DFT results

DFT (PBE) predicts that a 2D slab of SnSSe (remark: doubtful) has an ionization energy of 6.1 eV.
DFT-LDA predicts that a 2D slab of trigonal PbTiCl3I3 (space group P3, No. 143) (2 monolayers) (remark: doubtful) has an ionization energy of 6.4 eV.